First-principles data

formula & space group & system & method & remark & result \\
\hline
zinc-blende SiGe & F-43m & Hg on Si's site, an ordered alloy, charge +1, spin 3/2, about Td symmetry, nucleus: Si with 4 Ge at 2.40 Å, 6.8 Å from the atom with the most spin, mean of 12 alike, the higher in isotropic coupling's size of 2 such & r2SCAN on HSE06 geometries & the ground state is unsure; probably depends on the cell's size; sensitive to the k-mesh; the isotropic part lacks core polarization & isotropic ²⁹Si hyperfine parameter A$_{iso}$ 0.81 MHz; silicon-29 dipolar hyperfine coupling constant (A∥ − A$_{iso}$)/2 -0.20 MHz \\
amorphous Ga-Zn oxide (Ga:Zn = 1:1) & - & O atom (neighbours Ga at 1.81 Å (which has 4 O), Zn at 1.91 Å (4 O), Zn at 1.93 Å (4 O); 3.2 Å from the defect) at an O vacancy holding one H (charge +1; as H on metal; the missing O was bonded to 2 Ga and 1 Zn; nearest metals Ga at 1.8 Å, Ga at 1.9 Å, Zn at 2.6 Å, Zn at 2.9 Å and Ga at 3.3 Å) & r2SCAN meta-GGA & not checked against measurements; a learned potential made the glass; without the cell's charged background, about 0.2 eV higher per unit of positive charge; with the core hole its sign may differ & O 1s binding energy shift in the initial-state approximation, relative to the O mean in the pristine film -0.39 eV; defect-induced initial-state shift in the O 1s binding energy of the same atom -0.48 eV \\
SiCl$_{3}$OCH$_{3}$ adsorbed on Si-terminated ZrSi$_{2}$(021) (axes c < a < b) & - & - & detailed balance with unit sticking on r2SCAN+rVV10//rev-vdW-DF2 & the same calculation in rev-vdW-DF2 missed its lab check on binding energies; an adsorbed state has a lower form, perhaps behind a barrier & log10 of the thermal desorption rate constant k$_{des}$ in s⁻¹ at 200 °C 12.5; log10 of the thermal desorption rate constant k$_{des}$ in s⁻¹ at 300 °C 13.2; log10 of the thermal desorption rate constant k$_{des}$ in s⁻¹ at 400 °C 13.6 \\
GaAl$_{7}$N$_{8}$ & Cm & vanadium incorporated on the aluminum sublattice, an ordered alloy, on the 4b site with 4 N neighbours at a mean 1.89 Å, with the pure elements as reservoirs & r2SCAN with HSE06 band edges & not checked against measurements & formation energy with the Fermi level at midgap 2.07 eV; stable charge state q at midgap E$_{F}$ 0.00 e \\
amorphous phase of Si$_{2}$N$_{2}$O & - & reaction Si-O + CH3OH → Si-OCH3 + H-O of one molecule with one Si-O bond, at one 1.63 Å bond picked for a low transition state and for a low product, with the attacked Si bonded to 3 O and 1 N, and the leaving O to 2 Si at an angle of 120° to the bond & r2SCAN+rVV10 & a learned potential made the glass & ΔZPE of the pre-reaction complex (vs. free molecule + bare glass) 0.13 eV \\
InAl$_{3}$As$_{4}$ & P$\bar{4}$3m & K$_{In}$, an ordered alloy & r2SCAN meta-GGA & - & nearest-neighbour distance d$_{NN}$ of K (neighbour: As), charge 0 2.88 Å; off-centre displacement of the K atom at charge 0 0.73 Å; nearest-neighbour distance d$_{NN}$ of K (neighbour: As), charge -1 2.81 Å; off-centre displacement of the K atom at charge -1 0.53 Å; nearest-neighbour distance d$_{NN}$ of K (neighbour: As), charge -2 2.88 Å; off-centre displacement of the K atom at charge -2 0.61 Å \\
In-Ga-O in the amorphous phase (In:Ga at. ratio 1:2) & - & O atom (bonded to 1 In and 3 Ga; to 3 Ga without the defect; 3.34 Å from the defect) at interstitial H (charge -1; as a hydroxyl; nearest metals Ga at 2.4 Å, Ga at 2.6 Å, In at 2.6 Å, Ga at 2.7 Å and In at 3.0 Å) & r2SCAN meta-GGA & not checked against measurements; a learned potential made the glass; metals trap two of the electrons, and in HSE06 such forms are almost never as stable as charge +1; without the cell's charged background, about 0.2 eV higher per unit of positive charge; with the core hole its sign may differ & O 1s binding energy shift in the initial-state approximation, relative to the O mean in the pristine film 0.91 eV; defect-induced initial-state shift in the O 1s binding energy of the same atom 0.16 eV \\
bare In0.5Ga0.5As(110) & - & Cl atom (bonded to Hf; one of 2 alike) of intact adsorbed HfCl4, coverage 0.69 per nm² & PBEsol ΔSCF on r2SCAN+rVV10 geometries & its lab check passed, but had no case like this; the alloy is an ordered stand-in & Cl 2p3/2 core ionization energy (relative to the vacuum level of the surface with no adsorbate, calibrated using one experimental peak) 203.58 eV \\
Ga-Zn-O in the amorphous phase (Ga:Zn at. ratio 1:5) & - & Zn atom (bonded to 4 O; 2.55 Å from the defect) at interstitial H (charge +1; as a hydroxyl; nearest metals Zn at 2.5 Å, Zn at 2.6 Å, Zn at 2.6 Å, Zn at 2.7 Å and Zn at 2.7 Å) & LAK on r2SCAN geometries & such values missed their lab check; a learned potential made the glass; includes a lasting rearrangement of the glass & ⁶⁷Zn C_Q 37.5 MHz \\
(0001)-oriented β-Si$_{3}$N$_{4}$ with 6.0 NH$_{2}$ and 6.0 NH surface species per nm² & - & band of the twist of NH2 bonded to Hf and Si (mixed with the rock of NH2 bonded to Hf and Si; the lower in wavenumber of 2 such; one mode per cell) at the reacting site before the step N-H* + N-Hf(NH2)3* → (N)2Hf(NH2)2* + NH3 (earlier: HfCl4 binds at N-H and loses Cl as HCl, then NH3 replaces the grafted group's Cl with NH2, releasing HCl (three times)), 1.5 nm² cell & r2SCAN+rVV10 & such values missed their lab check in r2SCAN+rVV10 & harmonic normal-mode frequency 901 cm⁻¹ \\
the reaction Rh(C2H4)2(acac)* → Rh(C2H4)2* + acac* on Rh(211) precovered with 7.9 NH per nm² & - & 1.78 nm² cell, acac: acetylacetonate & rev-vdW-DF2 & - & breaking Rh-O bond distance at the TS 2.24 Å; magnitude of the TS imaginary frequency with the slab atoms held fixed 64 cm⁻¹; net QTAIM charge on the adsorbate in the transition state -0.23 e; ZPE difference between transition state and initial state -0.06 eV \\
Ge dangling-bond centre with two Ge and one Si neighbours near the interface of SiO$_{2}$ and relaxed Si$_{0.25}$Ge$_{0.75}$(001) & - & 0.5 Å into the Si0.25Ge0.75 from interface 2, total charge 0, reaction: Ge• + H2O → Ge-OH + H & RPBE + transition-state theory with a kT/h prefactor & one path at one site in one model; the bonds that change differ from those named; the released atom ends up bonded, not free; may include a change elsewhere in the stack; not checked against measurements & base-10 logarithm of the reverse rate constant (s⁻¹) including zero-point energy at 125 °C 5.5; base-10 logarithm of the reverse rate constant (s⁻¹) including zero-point energy at 400 °C 8.8 \\
(100) silicon with a 2×1 dimer reconstruction and every dimer atom singly H-terminated & - & etch step (*Si)2(*SiH)SiH + CF3(g) → (*Si)2(*SiH)Si• + CHF3(g) (CF3• taking H), 1.18 nm² cell & HSE06-D3(BJ)//r2SCAN+rVV10 & its k-points omit Γ, so the gap may be too wide & E$_{LUMO}$ of the reacted slab (E$_{vac}$ = 0, any gas product removed) -3.82 eV \\
Y diffusion along the coincidence interface between Rh (111) and the O-terminated (0001) face of α-quartz SiO$_{2}$ & - & matched at 13:4 surface cells, rotated by 13.9°, SiO2 strained by -1.5% and -1.5% & r2SCAN meta-GGA & this method missed its lab check; an idealized interface; metastable, as the host can rebuild around the defect; the defect probably lies lower away from the interface & minimum activation energy over directions, referenced to bulk diffusion 0.09 eV; minimum Q$_{gb}$ plus segregation energy, relative to lattice diffusion -4.71 eV \\
hydroxylated monoclinic HfO2(-111), with 2.3 terminal OH, 2.3 bridging OH and 2.3 H2O per nm² & - & O atom (bonded to C, and to Hf of the surface) of intact adsorbed acetic acid, coverage 0.76 per nm² & r2SCAN on r2SCAN+rVV10 geometries & at best metastable, as a reacted form is lower & ground-state QTAIM charge of O -1.27 e; q$_{Bader}$(O) with the core hole (hole charge included) -0.73 e; ΔN$_{Bader}$ of the adsorbate (core-hole state minus ground state, overestimates charge transfer) 0.16 \\
luzonite Ga3AlAs4 & P-43m & Ca on Ga's site, an ordered alloy & DD-RSH-CAM & this method missed its lab check on levels & ZPL energy for electron capture by the 0 charge state 1.63 eV \\
amorphous Al2O3 on amorphous InGa3Zn2O8 & - & Ga atom (bonded to 4 O at 1.85 to 1.97 Å; 3.0 Å from the defect's centre; 0.1 Å into the amorphous Al2O3 from the interface) at an O vacancy (charge +2; 1.9 Å into the amorphous Al2O3 from the interface) in a stack & HSE06 ΔSCF & atoms' shifts narrowly missed their lab check; one small model of the interface; includes this model's interface dipole & Ga 2p chemical shift from the average binding energy in the bulk-like region of the amorphous InGa$_{3}$Zn$_{2}$O$_{8}$ in the absence of the defect 1.30 eV \\
gas-phase reaction Cu(hfac)(PF3) → Cu(hfac) + PF3 & - & hfac: hexafluoroacetylacetonato & ωB97M-V//PBE0-D3(BJ) & this method missed its lab check & reaction free energy at 700 K and 1 bar 10 kJ mol⁻¹ \\
(100) germanium with a 2×1 dimer reconstruction and every dimer atom singly H-terminated & - & etch step F2(g) → 2 F (together on a further Ge), with the surface's Ge-Ge parted (the first reaction of F2 near the Ge-Ge dimer bond of (*Ge)2(*GeH)GeF), 1.28 nm² cell & HSE06-D3(BJ)//r2SCAN+rVV10 & its k-points omit Γ, so the gap may be too wide & calculated E$_{g}$ of the thin slab before reaction, surface states included 1.75 eV; highest occupied level of the slab relative to the vacuum level before reaction -5.41 eV; slab LUMO energy vs. vacuum before the reaction step -3.66 eV; calculated E$_{g}$ of the thin slab with adsorbed products, surface states included 0.61 eV \\
RuCp2 adsorbed on hydroxylated α-Al2O3(1-102), with 4.1 terminal OH and 4.1 bridging OH per nm² & - & coverage 0.82 per nm², intact & ωB97M-V//r2SCAN+rVV10 & not checked against measurements & E$_{ad}$ (negative values indicate attraction to the surface) -0.84 eV \\
elementary reaction AlH3Br(ads) + ZrBr3(ads) → ZrHBr3(ads) + AlH2Br(ads) on the Al-terminated (110) surface of ZrAl3 (D0_23) & - & - & harmonic transition-state theory on r2SCAN+rVV10//rev-vdW-DF2 & the same calculation in rev-vdW-DF2 missed its lab check on barriers & base-10 logarithm of the per-site forward rate constant in s⁻¹ at 200 °C and unit coverages 12.5; base-10 logarithm of the per-site forward rate constant in s⁻¹ at 300 °C and unit coverages 12.7; base-10 logarithm of the per-site forward rate constant in s⁻¹ at 400 °C and unit coverages 12.8; log10 of the site-normalized backward rate constant in s⁻¹ at unit coverages, 300 °C 5.3 \\
TiSi & Pnma & diffusion of interstitial sulfur, at the highest saddle for diffusion along [010], S next to 2 Si and 3 Ti & r2SCAN meta-GGA & rough, from a coarse k-mesh & relaxation volume 22.5 Å3 \\
In-Zn-O in the amorphous phase (In:Zn at. ratio 1:5) & - & O atom (neighbours Zn at 1.86 Å (which has 4 O), Zn at 1.90 Å (4 O), Zn at 1.91 Å (5 O)), defect-free, quenched sample 6, rearranged to a lower form, 1 eV broadening, energy scale calibrated to ZnO's measured peak & r2SCAN with a full core hole & not checked against measurements; a learned potential made the glass & maximum cross-section σ$_{max}$ of the 1st of 3 O K-edge absorption peaks 0.91 Mb; O K-edge absorption cross section at the 2nd of 3 peaks 0.76 Mb; photoabsorption cross-section σ at the 3rd of 3 O K-edge peaks 0.43 Mb \\
fluorinated (111) surface of cubic bixbyite In$_{2}$O$_{3}$ with 3.4 bridging F atoms per nm² & - & surface In atom (bonded to 5 O, and to O of the adsorbate; 1.6 Å below the adsorbate-free surface's top heavy atom) beside reacted acetylacetone (enol) (split into C5H7O2 (on In) and H (on O)), coverage 0.56 per nm² & r2SCAN on r2SCAN+rVV10 geometries & other products may be lower & ground-state QTAIM charge of In 1.94 e; q$_{Bader}$(In) with the core hole (hole charge included) 2.36 e \\